DFT results

We ran r2SCAN+rVV10 on the reaction Co* + CO(g) → Co(CO)* at the added Co atom (originally bonded to 3 Co) on Co(0001) with an adatom (1.31 nm² cell) (remark: not checked against measurements; a state may be metastable) and found that its reaction energy of ligand uptake is -1.47 eV. We ran transition-state theory on optB88-vdW//r2SCAN+rVV10 on the reaction O-[C6H11]* + HfCl4 → O-HfCl3* + [C6H11]Cl at a full inhibitor layer of 3-hexyne (bound by hexyne + H* → C6H11*; 2.7 per nm²) on a-MoO3 surface (4.1 OH nm⁻²) representing the native oxide of molybdenum (in-plane cell area 1.46 nm², pressure of the gas 10 Pa) (remark: not checked against measurements; one patch of a glass that a learned potential made; other bonds change too; with estimated vibrations) and found that its log10 of the desorption rate constant of the gaseous product in s⁻¹ at 250 °C is 12.6. We ran r2SCAN+rVV10 on Cl-adsorbed AlN(10-10) (θ = 4.3 Cl/nm², initially adsorbate-free surface) (0.93 nm^2 surface supercell) (remark: a rebuilt layer, which a real surface needn't reach; from a provisional projection) and found that its back-bond strength as mean ICOHP before modification, Al–N bonds that stay intact at surface Al bonding to 1 added Cl is -6.03 eV and its mean ICOHP of remaining aluminum–nitrogen back bonds after the modification at surface Al attached to 1 added Cl is -5.59 eV. We ran optB88-vdW//r2SCAN+rVV10 on the reaction O-H* + Ru(PhEt)(Et-chd) → O-Ru(PhEt)(Et-chd·H)* (Ru(PhEt)(Et-chd) = (1-ethyl-1,4-cyclohexadiene)(ethylbenzene)ruthenium) at a full inhibitor layer of (dimethylamino)trimethylsilane (bound by SiMe3(NMe2) + H* → SiC3H9* + C2H7N; 2.8 per nm²) on amorphous SiO2 surface with an OH density of 4.1 nm⁻² (simulation cell cross-section 1.45 nm²) (remark: not checked against measurements; a spectator ligand has slipped on or left its metal; one patch of a glass that a learned potential made; the slab has a lower form) and found that its E(adsorbed products) − E(separated reactants) is 1.85 eV. When Ti_Li in ferroelectric NbLiO3 is calculated with r²SCAN, the Bader charge of the Ti atom in charge state +3 is 2.35 e, the Bader charge of the Ti atom in charge state +2 is 2.16 e and the Bader charge of the Ti atom in charge state +1 is 2.10 e. When O vacancy in a-InGaZnO4 (simulation cell of 168 atoms, sample ID 2) is calculated with HISS (remark: a learned potential made the glass; not checked against measurements), the long-range E_m from the lowest-energy site in the +2 charge state is 1.58 eV. When rhombohedral Al2O3 in #167 (corundum lattice, sheared along [1-100] on the (11-20) plane, remaining stresses kept at zero) is calculated with RPBE (remark: not checked against measurements; in r2SCAN an instability sets in before the peak), the critical engineering shear strain at the stress peak is 15.7 %. When Heusler InCu2Sc (structure optimized with r2SCAN) is calculated with LAK + Boltzmann transport with a constant mean free path (remark: the same calculation in r2SCAN missed its lab check; the mean Hall coefficient's sign depends on the scattering that is assumed), the ordinary low-field Hall coefficient R_H at 295 K (negative for electrons) is 2.15 ×10⁻¹⁰ m³/C. When the gas-phase reaction AlCl2(OiPr) → AlHCl2 + Me2CO is calculated with transition-state theory on CCSD(T)//PBE0-D3(BJ) (remark: not checked against measurements; the saddle lies below the separated products), the log10 of the high-pressure-limit rate constant in s⁻¹ at 200 °C is -1.2, the log10 of the high-pressure-limit rate constant in s⁻¹ at 300 °C is 1.3 and the log10 of the high-pressure-limit rate constant in s⁻¹ at 400 °C is 3.2. We ran transition-state theory on optB88-vdW//r2SCAN+rVV10 on the reaction O-H* + Hf(NMe2)4 → O-Hf(NMe2)3* + HNMe2 (Hf(NMe2)4 = tetrakis(dimethylamido)hafnium) at a full inhibitor layer of (diethylamino)trimethylsilane (bound by SiMe3(NEt2) + H* → SiC3H9* + C4H11N; 2.5 per nm²) on amorphous HfO2 surface with an OH density of 6.7 nm⁻² (in-plane cell area 1.19 nm², pressure of the gas 10 Pa) (remark: not checked against measurements; one patch of a glass that a learned potential made; the top may be a constrained point on the way into the layer; with estimated vibrations) and found that its activation energy for reaction out of the adsorbed state from the Arrhenius equation at 250 °C is 1.48 eV, its log10 of the rate constant from the adsorbed state in s⁻¹ at 250 °C is -4.4 and its log10 γ (γ = reaction probability per collision) at 250 °C is -13.5. When D022 Al3Ti(112) with a flat, clean surface (110 Å² surface cell) is calculated with r²SCAN, the relative change of the spacing between the first and second atomic layers on relaxation is -0.1 %. When an O atom (bonded to 3 In and 1 Ga; 3.76 Å from the defect) at interstitial H (charge -1; as a hydroxyl; nearest metals Ga at 2.6 Å, In at 2.6 Å, Ga at 2.6 Å, In at 2.7 Å and Ga at 3.1 Å) in non-crystalline In–Ga–Zn oxide with [In]:[Ga]:[Zn] = 2:2:1 is calculated with r²SCAN (remark: not checked against measurements; a learned potential made the glass; it may ionize in a larger cell; metals trap two of the electrons, and in HSE06 such forms are almost never as stable as charge +1; without the cell's charged background, about 0.2 eV higher per unit of positive charge; with the core hole its sign may differ), the initial-state contribution to the O 1s binding energy shift from the average over O atoms in the defect-free film is 0.21 eV and the initial-state contribution to the O 1s binding energy shift, referenced to the same atom with no defect present is -0.05 eV. We ran scalar-relativistic r2SCAN on an isolated pair of neutral Sr and Cs atoms (lowest electronic state found, classical scattering by the repulsive part of the potential, by centre-of-mass energy) (remark: not checked against measurements) and found that its momentum-transfer cross section at 100 eV is 6.18 Å², its momentum-transfer cross section at 300 eV is 3.66 Å², its momentum-transfer cross section at 1000 eV is 1.91 Å² and its momentum-transfer cross section at 3000 eV is 1.01 Å². When Os_i in diamond cubic Si (q = 0, S = 1, ~T_d) is calculated with DD-PBE0 on HSE06 geometries, the total spin-up minus spin-down population of the Os atoms is 0.70 electrons and the total spin-up minus spin-down population of the Si atoms is 1.30 electrons. We ran PBEsol on rescaled r2SCAN geometries on a free-standing 0.44 nm thick (111) film of cubic Rh in #225 (2 atomic layers thick, [10-1] transport direction, T = 300 K) (remark: not checked against measurements; the relaxation wasn't fully converged) and found that its width-normalized ballistic conductance is 12.0 G₀/nm, its ballistic Landauer conductance per cross-sectional area G/A is 2.13 ×10¹⁵ S/m², its ballistic conductance per area normalized to the bulk value is 0.917 and its ratio of electrical conductivity to that of the bulk for a common constant relaxation time is 0.671. When the gas-phase dissociative electron attachment e⁻ + NFCl → NF⁻ + Cl is calculated with r2SCAN-D4//ωB97X-D3(BJ) (remark: not checked against measurements), the 0 K thermochemical threshold energy is 2.03 eV. We ran r²SCAN on the bcc Mo(110) / Si-terminated fluorite NiSi2(111) junction (lower crystal first, 15:8 ratio of surface cells, max. strain 1.7%, 5° between close-packed directions of adjacent crystals) (remark: this method missed its lab check; an idealized interface) and found that its W_ad (NiSi2 on Mo) is 3.22 J m⁻². When a Ga atom (bonded to 5 O at 1.86 to 2.10 Å) in a-GaZnO (Ga:Zn = 5:1) (quenched structure 2, no defects) is calculated with r2SCAN with semicore states (remark: such values missed their lab check; a learned potential made the glass), the ⁷¹Ga QCC (C_Q) is -17.8 MHz. When wz-Al0.67Sc0.33N with a cation-site Lu concentration of 8.33% (fully relaxed, single Al28Sc16Lu4N48 SQS) is calculated with HSE06 (remark: not checked against measurements), the a lattice parameter is 3.321 angstrom and the c is 5.011 angstrom. We ran r2SCAN + T-matrix and Boltzmann transport on Li on C's site in 3C-SiC in F-43m (charge +3, Li relaxed off the site, like an interstitial beside a vacancy, no free-carrier scattering, 1e20 defects/cm³) (remark: this method missed its lab check on dopants that give free carriers) and found that its mean rate of pure mass-difference scattering of phonons by defects at 2 THz is 0.0021 ns⁻¹, its mean rate of pure mass-difference scattering of phonons by defects at 3 THz is 0.011 ns⁻¹, its mean rate of pure mass-difference scattering of phonons by defects at 4 THz is 0.035 ns⁻¹, its mean rate of pure mass-difference scattering of phonons by defects at 6 THz is 0.19 ns⁻¹, its mean rate of pure mass-difference scattering of phonons by defects at 8 THz is 0.75 ns⁻¹ and its mean rate of pure mass-difference scattering of phonons by defects at 12 THz is 1.4 ns⁻¹. We ran HSE06 on an N vacancy near the interface of pseudomorphic Al0.25Ga0.75N on GaN(0001) (4.2 Å into the GaN from interface 1, the Ga face, (0001), of GaN against Al0.25Ga0.75N, at a site bonded to 4 Ga) (remark: one site in one model; this method missed its lab check) and found that its isotropic Ga-69 hyperfine coupling constant of the atom with the largest spin density, charge state 0 is 835.9 MHz. We ran r²SCAN on Al on Sc's site paired with one Sc vacancy in cubic ScAl2 in #227 (remark: this method missed its lab check on diffusion in compounds) and found that its defect formation energy (effective), E_f^eff, for the on-stoichiometry crystal at 300 °C is 3.67 eV. When an extra Ru atom in amorphous SiBCN with 8% H (charge +4, Fermi level at mid-gap, mean over cells' lowest sites) is calculated with r²SCAN (remark: not checked against measurements; the glass is a bond-switching model; the guest binds to a flaw of the glass in some cells; the glass settled further in some cells; charge or spin leaves the guest in some cells), the solution energy with bulk ruthenium as the reference state is 6.29 eV and the incorporation energy relative to an isolated Ru atom is 0.02 eV. We ran rev-vdW-DF2 on adsorbed Si2H6 on the Si-terminated (111) surface of C54-phase TiSi2 at a CH3CH(CH3)O precoverage of 4.4 nm⁻² (cell cross-section 1.36 nm^2) (remark: this method missed its lab check on clean surfaces; the surface itself rearranges; the layer rearranges into a lower form than its reference; an adsorbed state may be short-lived; the search may have missed a lower arrangement of the layer; it binds differently on the clean surface) and found that its shift in adsorption energy vs. the clean surface (positive if weaker) is 0.34 eV. We ran B2GP-PLYP-D3(BJ)//ωB97X-D3(BJ) on the gas-phase ion-pair formation e⁻ + GeHMe2 → GeHMe⁺ + CH3⁻ + e⁻ (remark: not checked against measurements) and found that its 0 K thermochemical threshold energy is 10.48 eV. When a free-standing ZrO2 slab (parent phase: monoclinic P21/c, orientation: (110), cation layers: 8) (39 Å² surface cell with 1 O chemisorbed on each side of the slab in a peroxide configuration) is calculated with r2SCAN+rVV10 (remark: not checked against measurements; the k-mesh can miss a band edge), the ionisation potential averaged over the two faces is 6.25 eV, the mean electron affinity of the two faces is 2.44 eV and the calculated electronic band gap (counting any surface states) is 3.80 eV. We ran transition-state theory on r2SCAN+rVV10 (no better than guessing on published processes) on the initial uptake of tricarbonyl(trimethylenemethane)ruthenium after the inhibitor (dimethylamino)trimethylsilane (100 Pa; a layer with a one-molecule gap in each cell wherever it stays) on bare Ru(0001) versus amorphous Ta2O5 with 4.7 OH per nm² (precursor at 10 Pa) (remark: this method missed its lab check on sticking probabilities; first steps on ideal surfaces, not a film's selectivity; one patch of a glass that a learned potential made; the limits are for a further step that takes 1 s or no time; the slab has a lower form; this approach missed its lab check on selectivity; uptake on Ru(0001) may be too high) and found that its lower bound on log10(r_uptake on Ru(0001) / r_uptake on Ta2O5) at 150 °C is 20.7 and its upper bound for the uptake rate on Ru(0001) relative to that on Ta2O5, as log10, at 150 °C is 25.0. We ran ωB97X-D3(BJ) on gaseous WF4(NH2)⁻ (triplet, anion of: amidotetrafluorotungsten) and found that its Hirshfeld charge of the tungsten atom is 0.51 e, its algebraically smallest Hirshfeld charge of an individual fluorine atom is -0.38 e, its highest Hirshfeld charge on any F atom is -0.29 e, its Hirshfeld fragment charge of the amide (NH2) ligand is -0.15 e, its integrated spin density on the W atom (Hirshfeld partitioning) is 1.63 and its least positive Hirshfeld spin population of any fluorine atom is 0.05. When P21/c Hf0.5Zr0.5O2 co-doped with 6.25% Gd and 3.12% Ge on the cation sublattice, charge-compensated by vacancies on 1.56% of O sites (fully relaxed, single Zr15Hf14Gd2GeO63 SQS) is calculated with r2SCAN+rVV10, the ECN of Ge is 4.6, the mean bond length around Ge is 1.856 angstrom, the ECN of O is 3.3 and the mean bond length around O is 2.123 angstrom. We ran rev-vdW-DF2//r2SCAN+rVV10 on tricarbonyl(trimethylenemethane)ruthenium adsorbed on a full inhibitor layer of pyridine (bound by pyridine → C5H4N* + ½ H2; 4.7 per nm²), less one molecule per cell, on bare copper(111) (simulation cell cross-section 1.48 nm²) (remark: not checked against measurements) and found that its adsorption energy of the intact molecule, negative when bound is -0.49 eV. We ran r²SCAN on an O vacancy with added NH near the interface of amorphous HfO2 on amorphous In2O3 (1.0 Å into the amorphous HfO2 from interface 1) (remark: one site in one model; a lower structure may be missing; not checked against measurements) and found that its E_b(NH) (free-radical reference, E_F = E_CBM of a-In2O3, positive if bound) is 3.29 eV. When an O atom (bonded to 3 In and 1 Zn; 3.56 Å from the defect) at an O vacancy holding one H (charge +1; as H on metal; the missing O was bonded to 2 In and 1 Zn; nearest metals In at 2.1 Å, In at 2.1 Å, Zn at 2.2 Å, In at 3.2 Å and Zn at 3.2 Å) in non-crystalline In–Ga–Zn oxide with [In]:[Ga]:[Zn] = 5:1:3 is calculated with LAK on r2SCAN geometries (remark: such values missed their lab check; a learned potential made the glass), the nuclear quadrupole coupling constant C_Q of ¹⁷O is -1.03 MHz.